First-principles data

Rh₄Si₃Sr (space group No. 123) / HISS / density of states within about 0.4 eV of the Fermi level: 0.283 states/eV per atom
FePdRh(110) surface (space group No. 129), film 3.8 angstroms in thickness / DFT (PBEsol) (remark: doubtful) / net magnetic moment: 1.37 μB per atom
Cu₄ErPd (space group No. 216) / HSE06 hybrid DFT (remark: doubtful: the run may have ended in a false, metastable or unconverged electronic or spin state) / density of states within about 0.4 eV of the Fermi level: 0.956 states/eV per atom / spin polarisation near the Fermi level: -58.51 % / largest spin moment on one atom: 2.893 μB
Cd₅PbS₃Se₃ (space group No. 8), Va_Cd⁰ center (site 3 of 5), relative to the pure elements, supercell of 36 atoms / MACE-MPA-0 (machine-learned potential) / formation energy: 2.00 eV
HgIrLa₂Rh₂ (space group No. 12) / HSE06 hybrid DFT / density of states within about 0.4 eV of the Fermi level: 0.510 states/eV per atom / energy of mixing from La2Rh3Hg and La2Ir3Hg in the R-3m structure: 0.775 meV/atom
WMoVSe6, neutral Mo-on-Se antisite (next to 2 Mo and 1 W) in a sheet, 27-atom cell / r2SCAN meta-GGA (remark: doubtful) / net spin moment of the cell: 1 μB / largest spin moment on one atom: 1.099 μB
CuNaO₁₆P₆ (space group No. 12) / DFT (PBEsol) / volume: 11.9 Å³ per atom
Hf₄Se₁₀Ti (space group No. 164), Va_Se⁰ center (site 5 of 5), relative to the pure elements, supercell of 45 atoms / r²SCAN+D3(BJ) / formation energy: 4.06 eV